Computed values

According to r2SCAN meta-GGA, Cs2K3IrO6 [C2/m] has an effective hole mass parallel to b of 12 m₀, a m*_h (11° off [10−1]) of 16 m₀ and a m*_h (17° off [101]) of 18 m₀.

According to r2SCAN+rVV10, C4H16Cl6N2Ti [Pnnm] has a m_e* of 9.80 m₀.

According to r2SCAN+U, FrNiGaF6 [Imma] has a magnetic moment per atom of 0.00 μ_B/atom.

According to r2SCAN meta-GGA, LaAlSi2 [P-3m1] has an imaginary part of the interband dielectric function at 0.5 eV of 51, an imaginary part of the interband dielectric function at 0.75 eV of 18, an imaginary part of the interband dielectric function at 1 eV of 15, an imaginary part of the interband dielectric function at 1.25 eV of 14, an imaginary part of the interband dielectric function at 1.5 eV of 21 and an imaginary part of the interband dielectric function at 2 eV of 16.